Computed values

[G0W0@ωB97X-D3(BJ)//ωB97X-D3(BJ)] gaseous MoCp(NO), name: (cyclopentadienyl)(nitrosyl)molybdenum (remark: not checked against measurements; a ground state's spin is unsure; spin-contaminated): binding energy of occupied level 19 (counted from the highest, with levels of like energy grouped) = 27.3 eV, binding energy of occupied level 20 (counted from the highest, with levels of like energy grouped) = 33.3 eV
[DFT-r2SCAN] non-crystalline In-Zn oxide of metal composition In:Zn = 1:1, Zn atom (neighbours O at 1.96, 1.99, 1.99 and 2.08 Å; nearest metal Zn at 2.94 Å; 2.26 Å from the defect) at an O vacancy (charge +2; the missing O was bonded to 2 In and 2 Zn; nearest metals In at 2.2 Å, Zn at 2.3 Å, Zn at 2.5 Å, In at 2.7 Å and Zn at 2.9 Å) (remark: not checked against measurements; a learned potential made the glass; includes a lasting rearrangement of the glass; without the cell's charged background, about 0.2 eV higher per unit of positive charge; with the core hole its sign may differ): initial-state Zn 1s binding-energy shift (relative to its element's mean in the defect-free film) = 0.41 eV, initial-state Zn 1s binding-energy shift (relative to the same atom without the defect) = 0.32 eV
[HSE06 ΔSCF on r²SCAN+rVV10 geometries] hydroxylated monoclinic HfO2(-111), with 2.3 terminal OH and 2.3 bridging OH per nm², surface Hf atom (bonded to 6 O, and to N of the adsorbate; 1.8 Å below the adsorbate-free surface's top heavy atom) beside intact adsorbed HNEtMe, coverage 0.76 per nm² (remark: its lab check passed, but had no case like this; less sure for a transition metal in a compound): core-level Hf 4f7/2 binding-energy shift (relative to the substrate's own line) = 0.16 eV
[DFT-r2SCAN] non-crystalline In-Ga oxide of metal composition In:Ga = 2:1, O atom (bonded to 2 In and 1 Ga; to 3 In and 1 Ga without the defect; 3.21 Å from the defect) at an O vacancy (charge +2; the missing O was bonded to 2 In and 1 Ga; nearest metals Ga at 1.9 Å, In at 2.5 Å, In at 2.8 Å, In at 3.2 Å and In at 3.6 Å) (remark: not checked against measurements; a learned potential made the glass; includes a lasting rearrangement of the glass; without the cell's charged background, about 0.2 eV higher per unit of positive charge; with the core hole its sign may differ): initial-state O 1s binding-energy shift (relative to its element's mean in the defect-free film) = -0.33 eV, initial-state O 1s binding-energy shift (relative to the same atom without the defect) = -0.46 eV
[DFT-HSE06] bixbyite In2O3 [Ia-3], Zn on In's site next to Zr on In's site, charge +1, spin 1/2, on the In site with 6 O at a mean 2.19 Å and the In site with 6 O at a mean 2.19 Å, about C1 symmetry: net spin on all the In atoms = -0.02 electrons, net spin on all the O atoms = 1.02 electrons, net spin on all the Zn atoms = 0.00 electrons, net spin on all the Zr atoms = 0.00 electrons
[PBEsol ΔSCF on r²SCAN geometries] alpha-aluminium oxide [R-3c], Fe at an interstitial site, charge +2, atom: Al with 6 O at 1.83 to 1.98 Å and 1 Fe at 2.22 Å, 2.2 Å from the defect (remark: such values missed their lab check, which had only other elements; the ground state's spin is unsure): core-level Al 2p binding-energy shift (relative to the perfect crystal) = 0.75 eV
[DFT-r2SCAN] InAl3P4 [P-43m], Na replacing Al, atomically ordered alloy: Bader charge of the Na atom (defect charge +1) = 0.80 e, Bader charge of the Na atom (defect charge 0) = 0.79 e, Bader charge of the Na atom (defect charge -2) = 0.79 e
[RPBE on r²SCAN geometries] zirconium diboride (ZrB2) [P6/mmm], interstitial Pt diffusion (remark: not checked against measurements): energy of the true interstitial above the lowest form, where it takes a host atom's site = 3.94 eV
[HISS] beta-Si3N4 [P63/m], C on N's site next to interstitial H, on the N site with 3 Si neighbours at a mean 1.73 Å, net spin 0 μB at charge +2 and 1 μB at charge +1, in a metastable form at charge +1 (remark: one charge is never the lowest (negative U); the pair isn't bound at some charges; this method missed its lab check): transition level above valence band (+2/+1) = 0.73 eV, transition level below conduction band (+2/+1) = 5.90 eV
[r²SCAN on HSE06 geometries] disilicon dinitride oxide (Si2N2O) [Cmc2_1], Co replacing Si, charge -2, spin 3/2, about C1 symmetry, nucleus: O with 1 Si at 1.56 Å and 1 Co at 1.87 Å, 1.87 Å from the atom with the most spin: quadrupole coupling eQVzz/h of ¹⁷O = -2.31 MHz, net spin on the atom (in its Voronoi cell) = 0.094 electrons
[rev-vdW-DF2] bare (111)-oriented platinum surface, ordered monolayer of the alcohol C10H5F17O (R-OH → RO* + ½ H2, R = 1H,1H,2H,2H-perfluorodecyl), surface density 3 molecules per nm², 1 in each cell (remark: this kind of calculation missed its lab check; such changes were mostly too negative): change in work function on coating = -0.34 eV
[r²SCAN+rVV10] Rh(111) with no preadsorbed species, band of the rock of NH2 bonded to two Rh (2 modes per cell) at the reacting site after the step N2H4 → NH2* + NH2* (N2H4 dissociates at its N-N bond), cell covering 1.0 square nanometres (remark: such values missed their lab check in r2SCAN+rVV10; the product may have lower forms): harmonic wavenumber (intensity-weighted mean) = 643 cm-1, harmonic wavenumber with D in place of H = 480 cm-1